Computed values

reaction Mo(CH2CHCH2)Cp(CO)2(g) + 6 O3(g) → Mo(s) + 10 CO2(g) + 5 H2(g) / ωB97M-V with measured sublimation enthalpies (remark: this method missed its lab check) / ΔH$_{r}$ at 298 K -50.12 eV
[CoF$_{5}$(H$_{2}$O)]²⁻(aq), octahedral, spin multiplicity 1 / ωB97M-V/SMD//B3LYP-D4 with 12 explicit outer waters (remark: a species may have a lower form) / net IAO charge on the outer-sphere waters -0.36 e